DFT results

r2SCAN meta-GGA run on Sr2Au5Zn2 [#123] finished: density of electronic states at ε_F = 0.27 per eV per atom
r2SCAN meta-GGA run on SrCuZnGa [#160] finished: V_zz(Sr) = -6.01 ×10²¹ V/m², EFG asymmetry (Sr) = 0.00, abs(C_Q) for Sr = 44.3 MHz, highest Sr NQR frequency = 7.39 MHz, V_zz(Cu) = 5.99 ×10²¹ V/m², EFG asymmetry (Cu) = 0.00
r2SCAN+rVV10 shifted to the HSE06 gap run on KNa2BiBr6 [#146] finished: real part of the refractive index at 589 nm with the electric field perpendicular to c = 1.98, refractive index along the c axis at 589 nm = 1.97
HSE06 hybrid DFT run on LiMgScBr6 [#163] finished: calculated minimum direct band gap = 4.37 eV, calculated band gap in the presence of spin-orbit coupling = 4.15 eV, calculated spin-orbit-corrected direct band-gap energy = 4.24 eV
r2SCAN meta-GGA run on HfZr2Sn2 [#127] finished: reflectance at a wavelength of 450 nm = 44 %, reflectance at a wavelength of 550 nm = 46 %, reflectance at a wavelength of 633 nm = 49 %, reflectance at a wavelength of 650 nm = 49 %
r2SCAN+rVV10 shifted to the HSE06 gap run on ordered BaTe0.8Se0.2 [#71] finished: long-wavelength refractive index = 2.31, electronic part of the relative permittivity (ε_el) = 5.33, RI at 589 nm = 2.51, optical birefringence (λ → ∞) = 0.003, refractive-index anisotropy at 589 nm = 0.004, direct-transition absorption onset at α = 1 × 10⁴ cm⁻¹ = 2.68 eV
r2SCAN+rVV10 run on CsCu2Sc3Te6 [#12] finished: electron effective mass m_e* at 6° from a = 0.36 mₑ, m_e* along b = 0.72 mₑ, electron effective mass at 6° from the normal to the ab plane = 1.9 mₑ
r2SCAN+U+rVV10 run on Al2VBr8 [#12] finished: calculated E_gap = 3.18 eV